Within r2SCAN+rVV10, the reaction OH* + HCOOH → O2CH* + H2O (surface group's replacement) on hydroxylated rutile SnO2(110) with terminal OH at 4.7 nm⁻² and bridging OH at 4.7 nm⁻² (lateral cell area of 1.29 nm²) (remark: sensitive to the slab's thickness) is found to have a H-O distance at the transition state (a bond that the reaction forms) of 1.10 Å, a Sn-O distance at the transition state (a bond that the reaction forms) of 2.55 Å, a O-H distance at the transition state (a bond that the reaction breaks) of 1.35 Å, a Sn-O distance at the transition state (a bond that the reaction breaks) of 2.30 Å and a lower bound on the transition state's imaginary frequency of 183 cm-1. The reaction N-H* + B(OiPr)3 → N-B(OiPr)2* + iPrOH (first ligand exchange) on β-Si3N4(0001) terminated with 6.0 NH2 and 6.0 NH groups per nm² (lateral cell size 1.50 nm²) was studied in r2SCAN+rVV10, where its H-O distance at the transition state (a bond that the reaction forms) equals 1.18 Å, its B-N distance at the transition state (a bond that the reaction forms) equals 1.57 Å, its N-H distance at the transition state (a bond that the reaction breaks) equals 1.35 Å, its B-O distance at the transition state (a bond that the reaction breaks) equals 1.69 Å and its lower bound on the transition state's imaginary frequency equals 1203 cm-1.